Calculated properties

PBEsol gives the (110) ordered Cs0.25Rb0.75 surface (space group Fm-3m) (film thickness 8.0 Å) (remark: doubtful: the k-mesh, or the interpolation on it, may be too coarse) a mean density of states in a window of roughly ±0.2 eV centred on E_F of 1.057 states/eV per atom.